DFT results

Formula	Space group	Case	Theory	Remark	Result
the reaction CoCp2* → Co(cyclo[CCHCHCHCH])(Cp)* + H* on Co/Si-terminated CoSi(100) precovered with 5.1 CH3 per nm²	-	1.56 nm² cell	harmonic transition-state theory on optB88-vdW//rev-vdW-DF2	the same calculation in rev-vdW-DF2 missed its lab check on clean surfaces' barriers; may be too fast, as any rise to the separated fragments isn't counted	log₁₀ of the forward rate constant kf (s⁻¹) at 200 °C 12.1; log₁₀ of the forward rate constant kf (s⁻¹) at 300 °C 12.2; log₁₀ of the forward rate constant kf (s⁻¹) at 400 °C 12.4
loss of one ligand from Ir(acac)2* to give Ir(acac)* + acac* on Ir(100)	-	acac: acetylacetonate	r²SCAN+rVV10//rev-vdW-DF2	this method puts whole depositions too far uphill	reaction energy E_rxn, non-interacting separate adsorbates -0.44 eV
hydroxylated bixbyite In2O3(111) with 3.4 bridging OH/nm²	-	reaction O-H* + InCp → O-In* + CpH (first ligand exchange), 1.78 nm² simulation cell	rev-vdW-DF2//r²SCAN+rVV10	not checked against measurements; a bond of the adsorbed molecule has already changed	energy of adsorption before reaction, with negative values for bound states -1.58 eV
Ge dangling bond back-bonded to three Ge atoms near the GeO2/Ge(001) interface	-	1.5 Å into the Ge from interface 2, total charge 0, reaction: Ge• + HF → Ge-F + H	LC-ωPBE	one path at one site in one model; not checked against measurements	reaction energy ΔEr with non-interacting reactants and non-interacting products 1.10 eV
InGaZnO4	P2/m	Mg–vacancy defect pair (MgZn–VIn), cation-ordered structure, In site coordinated by 6 O, average distance 2.19 Å, total magnetic moment 2 μB for q = -1 and 1 μB for q = -2	DD-r²SCAN + one-dimensional multiphonon theory with HSE06 coupling	the same atoms are lower as another defect; from an extrapolated curve; such values missed their lab check badly, and real capture can be far faster	direct nonradiative multiphonon electron capture cross section at room temperature, initial charge state -1 1e-18 cm²; direct MPE hole capture cross section at room temperature (initial charge -2) 2.6e-15 cm²
Si(100)(2×1) with H–Si–Si–H dimers after replacement of H by Br to a coverage of 3.4 × 10¹⁴ atoms/cm²	-	recoil ejection of SiBr from the surface, SiBr group with 3 Si–Si bonds to the solid and its Si at 2.07 Å below the outermost atom, launched as a whole with 19.03 eV along the outward normal, 1.18 nm² surface cell, T = 0 K, single trajectory	r²SCAN molecular dynamics	-	normal kinetic energy of SiBr at 72.38 fs 9.63 eV; normal kinetic energy of SiBr at 84.34 fs 8.94 eV; normal kinetic energy of SiBr at 96.88 fs 8.45 eV; normal kinetic energy of SiBr at 109.93 fs 8.08 eV; normal kinetic energy of SiBr at 123.13 fs 7.91 eV
cuprite (Cu2O)	-	vacancy–H defect pair (V(O)–H(i)), charge -1, C2v symmetry, local vibrational mode: the highest of 2	PBEsol at r²SCAN's lattice	-	harmonic vibrational frequency (72-site supercell, single k-point) 1228 1/cm
SiH3CH3* → CH3* + SiH3* step on Si-terminated tetragonal-phase MoSi2(112) at an F pre-coverage of 16.9 nm⁻²	-	periodic surface cell of 1.24 square nanometres	r²SCAN+rVV10//rev-vdW-DF2	not checked against measurements; the surface itself rearranges; the layer rearranges into a higher form than its reference, and a lower one may exist; the layer has a lower arrangement that the search missed; may include a further rebuilding of the surface	reaction energy E_rxn, non-interacting separate adsorbates 0.77 eV
NiSi	Pnma	As_Si–O_Ni pair with O off-center, MnP-type lattice, 96-site simulation cell, pair at r = 2.91 Å, nominal site separation 2.26 Å, coordination shells share no host atoms, 3 Si around O	r2SCAN meta-GGA	-	change in relaxation volume upon pair formation -0.8 Å³; maximum host-atom displacement 0.30 Å; q_Bader(As) -0.13 e; closest As-Ni contact 2.39 Å; off-centre shift of arsenic relative to its lattice site 0.19 Å; q_Bader(O) -1.73 e
Si-terminated ZrSi2(021) with subsurface interstitial S	-	cell axes with c < a < b, S density 1.6 nm⁻², best site from 0 to 2.58 Å into the slab	rev-vdW-DF2	this method missed its lab check on pure metals; metastable, as a structure with a displaced host atom lies over 1 eV lower	absorption energy (S referenced to gas-phase H2S − H2, negative = exothermic) 2.30 eV; energy relative to adsorbed S 4.48 eV
cubic Y2O3	-	Al–N defect pair (AlY–NO), charge +4, C1 symmetry, local vibrational mode: the 3rd highest of 6	HSE06 at r²SCAN's lattice	its lab check passed, but had no case like this	ω_harm 831 1/cm
baddeleyite-type HfO2	-	S–H defect pair (S(O)–H(i)), charge +3, on the O site with 3 Hf at 2.04 to 2.14 Å, atom: O with 1 H at 0.98 Å, 3 Hf at 2.23 to 2.29 Å, 1 O at 2.55 Å and 1 S at 2.61 Å, 1.0 Å from the defect	PBEsol ΔSCF on r²SCAN geometries	such values missed their lab check	O 1s binding energy shift with respect to the corresponding site in the pristine bulk 2.35 eV; O 1s XPS chemical shift vs. the mean of all oxygen sites in the defect-free crystal 2.11 eV
SiH4* → SiH3* + H* step on Si-terminated CoSi2(111) at a 1,4-diisopropyl-1,4-diazabutadiene (iPr-dad) precoverage of 0.7 nm⁻²	-	1.49 nm² cell, iPr-dad: 1,4-diisopropyl-1,4-diazabutadiene	r²SCAN+rVV10//rev-vdW-DF2	the same calculation in rev-vdW-DF2 missed its lab check on clean surfaces' barriers; DFT didn't follow the whole path	Ea from the adsorbed reactant 0.38 eV; reverse activation barrier from the separately adsorbed products 1.77 eV; apparent activation barrier, referenced to the gas-phase reactant 0.12 eV
bare Cu(111) surface	-	surface Cu atom (bonded to 9 Cu, and to Cl and W of the adsorbate; 0.1 Å above the adsorbate-free surface's top heavy atom; one of 2 alike) beside intact adsorbed WCl5, surface coverage 1.14 nm⁻²	r²SCAN+rVV10	may be in another magnetic state	minimum bond distance r_min(Cu–Cu) 2.51 Å; largest bond length d(Cu–Cu) 2.56 Å; bond length between surface Cu and adsorbate Cl 2.35 Å; bond length between surface Cu and adsorbate W 2.91 Å
ordered Ga0.75Al0.25P	P-43m	Er-for-Al substitution (ErAl), alloy with an ordered atomic arrangement	DD-RSH-CAM	-	stable dopant charge state q (the only one) 0.00 e
(110)-oriented InP with a clean surface	-	etch step *InF + HF(g) → *InF-F + H (on 1 P), where F is shared with In (HF splitting its H-F bond; once the site has reacted with 1 HF), in-plane supercell area: 1.47 nm2	transition-state theory on rev-vdW-DF2//r²SCAN+rVV10	not checked against measurements; a barrierless path may exist; a higher saddle may lie on the way; a lower path may exist	log10 of the rate constant (s⁻¹) from the adsorbed state at 25 °C 3.9; log10 of the rate constant (s⁻¹) from the adsorbed state at 250 °C 8.1; log10 of the rate constant (s⁻¹) from the adsorbed state at 600 °C 10.4